Calculated properties

transition-state theory on HSE06-D3(BJ)//r2SCAN+rVV10 gives the reaction [C6H6N]* + HfCp2Cl2 → Cl* + [C6H6N]Hf(C5H5)2Cl (HfCp2Cl2 = dichlorobis(cyclopentadienyl)hafnium) at a full inhibitor layer of aniline (bound by aniline + OH* → C6H6N* + H2O; 4.2 per nm²) on amorphous HfO2 with 6.7×10¹⁴ OH/cm² (1.19 nm² cell, gas at 10 Pa) (remark: not checked against measurements; one patch of a glass that a learned potential made; with estimated vibrations) an activation energy for reaction out of the adsorbed state from the Arrhenius equation at 250 °C of 2.22 eV, a log10 of the forward rate constant from the adsorbed state (s⁻¹) at 250 °C of -8.0, a log10 kr (reverse reaction, kr in s⁻¹) at 250 °C of -6.7, an EA (Arrhenius) for volatile product desorption at 250 °C of 1.18 eV, a log10 k_des (k_des in s⁻¹) for the gaseous product at 250 °C of 6.5 and a base-10 logarithm of the reactive sticking coefficient, 250 °C of -19.1. rev-vdW-DF2//r2SCAN+rVV10 predicts that the reaction Si(nBu)(OH)3 → C4H11O3Si* + H* (by O-H scission, with the H going to the surface's N; Si(nBu)(OH)3 = butyltrihydroxysilane) on bare TiN(100) (1.16 nm² cell) (remark: not checked against measurements) has a reaction energy to the adsorbed products, relative to the separated reactants of -1.69 eV. RPBE on rescaled rev-vdW-DF2 geometries gives Mo(110) with subsurface interstitial H (the most weakly bound atom of an adsorbed layer of 14.3 H atoms/nm² (8 per cell), with the others left on the surface, most stable site 2.15 to 4.3 Å deep) (remark: the same calculation in rev-vdW-DF2 missed its lab check on pure metals) a ΔE vs. H(ads) of 1.20 eV. PBEsol ΔSCF on r2SCAN+rVV10 geometries gives a C atom (bonded to H and 2 C, and to Rh of the surface; C-C 1.47 to 1.50 Å, C-surface Rh 2.09 Å) of intact adsorbed Ru(EtCp)2 on bare (111)-oriented rhodium surface (coverage 1.01 per nm²) (remark: its lab check passed, but had no case like this; partly dissociated, with a bond stretched by over 18%) a C 1s core-level binding energy (CLBE, Fermi-level reference, aligned to one measured peak) of 283.76 eV.